| crystal | symmetry | theory | result |
|---|---|---|---|
| KCe(SO4)2 | P-1 | r2SCAN+U | electron DOS mass mde 32 m₀; CB effective density of states at room temperature 4.5e+21 cm^-3; energy difference from the first conduction band to the next with the same spin 0.00 eV; energy separation to the opposite-spin conduction band minimum 0.88 eV; hole DOS effective mass 28 m₀; valence band effective density of states Nv at room temperature 3.7e+21 cm^-3 |
| Ba2CeGeO6 | Fm-3m | r2SCAN meta-GGA | volume per atom 14.4 Å^3/atom |
| strontium molybdate | C2/m | r2SCAN meta-GGA | 4d-projected electron count per Mo site in the occupied bands 3.4; centroid of the occupied Mo 4d PDOS (E_VBM = 0) -3.20 eV; 2p-projected electron count per O site in the occupied bands 4.9; centroid of the occupied O 2p PDOS (E_VBM = 0) -1.50 eV |
| AgCu3Se2 | C2/m | r2SCAN meta-GGA | interband contribution to ε2 at 0.5 eV 3.1; interband contribution to ε2 at 0.75 eV 3.7; interband contribution to ε2 at 1 eV 5.9; interband contribution to ε2 at 1.25 eV 9.5; interband contribution to ε2 at 1.5 eV 12; interband contribution to ε2 at 2 eV 12 |
| In3Ga2F9 | R-3c | r2SCAN meta-GGA | nearest-neighbour bond length d(Ga–F) 1.84 Å; nearest-neighbour bond length d(In–F) 2.53 Å |
| Mg5Ag6Au | Immm | r2SCAN meta-GGA | interband contribution to ε2 at 0.5 eV 133; interband contribution to ε2 at 0.75 eV 32; interband contribution to ε2 at 1 eV 14; interband contribution to ε2 at 1.25 eV 6.9; interband contribution to ε2 at 1.5 eV 5.0; interband contribution to ε2 at 2 eV 7.5 |
| Ba5Eu8Zn4O21 | I4/m | r2SCAN shifted to the HSE06 gap | long-wavelength index of refraction 2.05; clamped-ion dielectric permittivity ε(∞) 4.22; refractive index n (λ = 589 nm) 2.15; optical anisotropy Δn in the long-wavelength limit 0.027; Δn at 589 nm 0.045; Abbe value 12 |
| ScCo4P2 | P42/mnm | r2SCAN meta-GGA | nearest-neighbour bond length d(Co–P) 2.21 Å; nearest-neighbour bond length d(Sc–P) 2.69 Å |